DFT results

According to LAK with a full core hole on r2SCAN geometries, an O atom (neighbours Ga at 1.84 Å (which has 4 O), Ga at 1.85 Å (4 O), Ga at 2.15 Å (5 O)) in amorphous ternary oxide containing gallium and zinc in a mole ratio of 5 to 1 (pristine, quenched model 1, 1 eV broadening, energies calibrated against the measured ZnO peak) (remark: such values missed their lab check; a learned potential made the glass) has a X-ray absorption onset E_onset at the O K edge (0.25 Mb criterion) of 532.35 eV, a center of gravity of the O K-edge absorption from 528 to 548 eV of 538.65 eV, an energy position of peak 1 of 3 in the O K-edge X-ray absorption near-edge structure of 534.3 eV, an O K-edge XAS peak position (peak 2 of 3) of 536.6 eV and an O K-edge absorption peak energy (3rd of 3 peaks) of 539.3 eV.
At the optB88-vdW//rev-vdW-DF2 level, the reaction H2O* → OH* + H* on Ir(111) precovered with 1.9 hfac per nm² (1.61 nm² cell, hfac: hexafluoroacetylacetonate) (remark: not checked against measurements; the layer rearranges into a higher form than its reference, and a lower one may exist) shows a reaction energy for separately adsorbed reactants and products of 0.53 eV.
At the r2SCAN on HSE06 geometries level, Sb(La) in hexagonal La2O3 in P-3m1, trigonal (charge -1, spin 1/2, about Cs symmetry, nucleus: O with 1 Sb at 2.04 Å and 3 La at 2.44 to 2.46 Å, 2.04 Å from the atom with the most spin) (remark: this charge is never the stable one) shows an oxygen-17 quadrupole coupling constant (QCC) of -4.17 MHz and a net unpaired spin inside the atomic Voronoi polyhedron of 0.053 electrons.
According to PBE0-D3(BJ)//ωB97X-D3(BJ), the product complex of the gas-phase oxygen transfer Mo(CH2CHCHCH2)2 + N2O → MoO(CH2CHCHCH2)2 + N2 (total spin 1) (remark: not checked against measurements) has a ΔH_298 with respect to the isolated reactants of -253.1 kJ mol⁻¹.